Simulation summary

* Ti₂RhSi₂ in C2/m: GGA-PBEsol density of electronic states g(E) within roughly 0.2 eV on either side of the Fermi level 0.679 states/eV per atom
* Pb₃SnSSe₃ in Cm, (010)-oriented surface, 6.4-Å-thick slab: HSE12+SOC calculated bandgap 1.08 eV
* SrMgPd, slab cut parallel to the (100) plane, thickness ~8 Å, Au replacing the outermost Pd atoms: r²SCAN vacuum work function 3.61 eV
* Ga₂Al₃PAs₄ in Imm2: r²SCAN V/N 22.3 Å^3/atom
* Au₂AgZn₄ in R3̄m: MACE-MPA-0 (machine-learned potential) V/N 17.4 Å^3/atom
* rutile-type iridium oxide, Te incorporated on the Ir sublattice, 1-in-16 replacement: r2SCAN+D3(BJ)-ATM density of electronic states g(E) within roughly 0.4 eV on either side of the Fermi level 0.436 states/eV per atom
* La₂GaAl₇ in P4̄m2, neutral Al vacancy defect (site 2 of 5), 30-atom cell, μi = μi(pure element): MS1 (remark: doubtful: it includes the strain energy of another functional's geometry) defect formation energy 0.63 eV
* PtPd4Cu3 in Pmma, neutral Pt vacancy, 32-atom cell, from the pure elements: BEEF-vdW (remark: doubtful: it includes the strain energy of another functional's geometry) defect formation energy 0.87 eV
* CdHg4SSe4 in I-4m2, (100) surface, 6.4 Å film: vdW-DF2 (remark: doubtful: it includes the strain energy of another functional's geometry) surface energy 0.27 J/m2
* VCr in Imma, (110)-oriented surface, 5.8-Å-thick slab: GGA-PBEsol vacuum work function 4.02 eV
* Ti10Sn7 in P-31m, V substituting for Ti (14-fold site), 1 in 20: HSE substitution energy 0.52 eV
* CaNi₂In₂ in C2/m: PET-OMat-S (machine-learned potential) B0 65 GPa
* D019 Ti3In in P63/mmc, Ta substituting for In, 1 in 6: r²SCAN density of electronic states g(E) within roughly 0.4 eV on either side of the Fermi level 1.097 states/eV per atom
* Ti₄Al₅ in I4/mmm, (110)-oriented surface, 18.3-Å-thick slab: OFR2 (remark: doubtful: it includes the strain energy of another functional's geometry) surface energy 1.94 J/m2
* Sc₄PdGa₃ in Pmm2, neutral Ga vacancy defect (site 1 of 3), periodic cell with 32 atoms: GAM density of electronic states g(E) within roughly 0.4 eV on either side of the Fermi level 0.894 states/eV per atom
* ZrTa3Ga2 in Fmm2, Hf substituting for Ta (next to 4 Ga, 8 Ta and 3 Zr), 1 in 18: r²SCAN substitution energy -0.48 eV
* potassium thiotellurite (K₂TeS₃) in P2₁/c, Sb incorporated on the Te sublattice, 1-in-4 replacement: GAM net spin magnetisation per cell 1 Bohr magnetons, highest spin magnetic moment among all atomic sites 0.156 Bohr magnetons
* CaTlSCl in R3m, 2D form, 3 monolayers: LDA (remark: doubtful) ionisation energy 7.08 eV
* Sr₃Zn₂Sn₂ in Immm: PET-OMat-S (machine-learned potential) shear modulus (VRH average) 18.62 GPa, Young's modulus E in the Hill approximation 46.95 GPa, ν (Hill average) 0.261, vL (polycrystal) 3.483 km/s, speed of sound (shear waves, polycrystal) 1.982 km/s, elastic-constant Debye temperature TD 207.5 K
* BaSeS in Cmcm, 2D form, 3 monolayers: HSEsol ionisation energy 5.11 eV
* Ba₃Ru₂O₇ in I4/mmm, neutral Ba vacancy defect (9-fold site), periodic cell with 24 atoms: HSE density of electronic states g(E) within roughly 0.4 eV on either side of the Fermi level 0.145 states/eV per atom, spin polarization near the Fermi level -82.19 %, highest spin magnetic moment among all atomic sites 1.629 Bohr magnetons
* Pd₂AsTe in P6̄m2, (112̄0)-oriented surface, 9.9-Å-thick slab: r2SCAN+SOC (remark: doubtful) density of electronic states g(E) within roughly 0.2 eV on either side of the Fermi level 0.501 states/eV per atom
* CaSc₂MoO₆ in R3: LDA highest spin magnetic moment among all atomic sites 1.426 Bohr magnetons
* Hf₃Zr₃C₂P₂ in Cm: r2SCAN-L density of electronic states g(E) within roughly 0.4 eV on either side of the Fermi level 0.405 states/eV per atom
* TiNbCN in P-6m2, neutral N vacancy (next to 5 Ti), 36-atom cell: HSE density of electronic states g(E) within roughly 0.4 eV on either side of the Fermi level 0.359 states/eV per atom
* Mg₄CuZn in I422, (100)-oriented surface, 16.4-Å-thick slab: PBEsol+D3(BJ) (remark: doubtful: it includes the strain energy of another functional's geometry) surface energy 1.41 J/m2
* Au₃CuSn₄ in P3̄m1, Sb incorporated on the Sn sublattice (site 1 of 4), 1-in-24 replacement: r²SCAN substitution energy 0.18 eV
* Ni₅Cu in P6̄m2, (112̄0)-oriented surface, 7.4-Å-thick slab: GGA-PBEsol net spin moment 0.53 Bohr magnetons per atom
* Mg₃AuZn₂ in P4/mmm, Cd incorporated on the Zn sublattice, 1-in-8 replacement: r²SCAN substitution energy 0.03 eV
* Ca₂Pd₃NiAs₄ in P4̄m2, neutral Ni-on-As antisite (site 2 of 3), 30-atom cell, μi = μi(pure element): r2SCAN+rVV10 defect formation energy 0.74 eV
* Ca₂Pt₄AuSn₃ in P4̄m2: r2SCAN+rVV10 density of electronic states g(E) within roughly 0.4 eV on either side of the Fermi level 0.401 states/eV per atom
* Ba₂RuO₂Se₂ in C2/m, (010)-oriented surface, 6.0-Å-thick slab: r²SCAN highest spin magnetic moment among all atomic sites 1.316 Bohr magnetons